HSE06 hybrid DFT predicts that orthorhombic Fr9SbAs2 (Immm, #71) has a computed minimum direct band gap of 0.622 eV. AM05 predicts that orthorhombic In2B2N3P (Imm2, #44) (remark: doubtful: the gap is so narrow that the bands may be crossed or inverted) has a computed minimum direct band gap of 0.085 eV. EV93 gives triclinic C12H12N2Te2 (P-1, #2) (remark: doubtful: the cell may not be fully relaxed) a computed minimum direct band gap of 1.615 eV. GW (G0W0@PBE) predicts that tetragonal ZrSiS4 (I4_1/amd, #141) (under 2 GPa pressure) has a computed minimum direct band gap of 2.795 eV. BEEF-vdW predicts that monoclinic C3H9Br2IS (C2/c, #15) has a computed minimum direct band gap of 2.441 eV. DFT (PBEsol) gives orthorhombic Al4Se4TeS (Pmm2, #25) (+1.5% equibiaxial strain in (100)) a computed minimum direct band gap of 2.348 eV. GW (G0W0@r2SCAN) predicts that Ga6BAs7 (R3m) has a computed minimum direct band gap of 0.662 eV. HSE06 hybrid DFT gives orthorhombic Ge2Si7C (Imm2, #44) a computed minimum direct band gap of 0.500 eV.